DFT results

hexagonal La2O3 (P-3m1), Ge on La's site, in its lowest form at each charge; DFT-HSE06 (remark: not checked against measurements); E(−/3−) - E_VBM 4.55 eV; linear pressure coefficient of ε(-1/-3) − E_VBM 35 meV/GPa; pressure coefficient of E_C − ε(-1/-3) -30 meV/GPa
β-Ga₂O₃ (C2/m), Hᵢ-N_{O}, most favourable atomic arrangement for each defect charge; DFT-HSE06 (remark: the pair may not be bound; its two charges lie on unlike sites or axes; not checked against measurements); E(3+/2+) - E_VBM 0.88 eV; linear pressure coefficient of ε(+3/+2) − E_VBM -13 meV/GPa; pressure coefficient of E_C − ε(+3/+2) 59 meV/GPa
HfO₂ (Pca2₁), Asᵢ; DFT-HSE06 (remark: a lower state may be missing; the guest may have taken a host atom's site; the host's gap may be too narrow; this method missed its lab check); E(−/3−) - E_VBM 4.03 eV; E_CBM - E(−/3−) 2.04 eV
cubic diamond (C), Ru_{C}, most favourable atomic arrangement for each defect charge; DD-r²SCAN; E(+/0) - E_VBM 0.21 eV; linear pressure coefficient of ε(+1/0) − E_VBM -1 meV/GPa; pressure coefficient of E_C − ε(+1/0) 7 meV/GPa
4H-SiC, Wᵢ, most favourable atomic arrangement for each defect charge; DD-r²SCAN (remark: not checked against measurements); E(+/0) - E_VBM 2.09 eV; linear pressure coefficient of ε(+1/0) − E_VBM -2 meV/GPa; pressure coefficient of E_C − ε(+1/0) 5 meV/GPa
substitutional Sb on the W site in freestanding 2H-WS₂ monolayer; dielectric-dependent range-separated hybrid r²SCAN (remark: such values missed their lab check); E(+/0) - E_VBM 0.46 eV; E_CBM - E(+/0) 2.47 eV; (+1/0) charge transition level relative to the vacuum level -5.97 eV; E(0/−) - E_VBM 1.38 eV; E_CBM - E(0/−) 1.55 eV; (0/-1) charge transition level relative to the vacuum level -5.05 eV
Fe interstitial inside the layer of free-standing monolayer 2H-MoSe₂; DFT-HSE06 (remark: the same atoms are lower as another defect; such values missed their lab check); E(+/0) - E_VBM 1.13 eV; E_CBM - E(+/0) 0.84 eV; (+1/0) charge transition level relative to the vacuum level -4.59 eV; E(0/−) - E_VBM 1.70 eV; E_CBM - E(0/−) 0.28 eV; (0/-1) charge transition level relative to the vacuum level -4.02 eV
alpha-quartz SiO₂, Oᵢ, most favourable atomic arrangement for each defect charge; DD-r²SCAN (remark: not checked against measurements); E(0/−) - E_VBM 5.80 eV; linear pressure coefficient of ε(0/-1) − E_VBM -40 meV/GPa; pressure coefficient of E_C − ε(0/-1) 169 meV/GPa
zinc-blende AlP (F-43m), As_{Al}; DD-RSH-CAM; E(2+/+) - E_VBM 1.11 eV; E_CBM - E(2+/+) 1.38 eV; E(+/0) - E_VBM 1.57 eV; E_CBM - E(+/0) 0.92 eV
polar orthorhombic ZrO₂, Pd_{Zr}; DD-RSH-CAM (remark: less sure for a partly filled d or f shell); E(2−/3−) - E_VBM 4.50 eV; E_CBM - E(2−/3−) 1.97 eV; E(3−/4−) - E_VBM 5.09 eV; E_CBM - E(3−/4−) 1.38 eV
interstitial In impurity in hydrogenated silicon nitride dielectric (amorphous SiN:H, [H] = 20 at.%), averaged over the lowest-energy site in each cell; r²SCAN+rVV10 on r²SCAN geometries (remark: not checked against measurements; the glass is a bond-switching model; the guest binds to a flaw of the glass in some cells); E(3+/+) - E_VBM 0.28 eV; E(+/0) - E_VBM 2.61 eV
FeSi-type RuSi, Crᵢ; DFT-HSE06 (remark: an unsure finite-size correction; a lower state may be missing; spin-orbit coupling matters here, and is left out; less sure for a partly filled d or f shell; a charge may not be stable; this method missed its lab check); E(3+/2+) - E_VBM 0.27 eV; E_CBM - E(3+/2+) 0.48 eV
hexagonal BN, Pd_{B}; G0W0 from r²SCAN + r²SCAN+rVV10 relaxation energies (remark: less sure for a partly filled d or f shell; the host's gap may be too narrow; not converged with the cell's size; not checked against measurements); E(+/0) - E_VBM 1.63 eV
rutile SnO₂ (P4₂/mnm), Ba_{Sn}; r²SCAN with HSE06 band edges (remark: the host's gap may be too narrow; the carriers probably lie mostly on the host's atoms); E(2+/0) - E_VBM 0.64 eV; E_CBM - E(2+/0) 2.21 eV; E(0/−) - E_VBM 1.04 eV; E_CBM - E(0/−) 1.81 eV; E(−/2−) - E_VBM 1.96 eV; E_CBM - E(−/2−) 0.89 eV
ferroelectric LiTaO₃ (R3c), Pᵢ; r²SCAN with HSE06 band edges (remark: a lower state may be missing; an unsure finite-size correction; the host's gap is unsure); E(5+/3+) - E_VBM 3.50 eV; E_CBM - E(5+/3+) 1.94 eV
Bi-for-In substitution in a freestanding monolayer of InSe; DFT-HSE06 (remark: a charge is only barely stable; such values missed their lab check); E(2+/+) - E_VBM 0.05 eV; E_CBM - E(2+/+) 2.21 eV; (+2/+1) charge transition level relative to the vacuum level -6.38 eV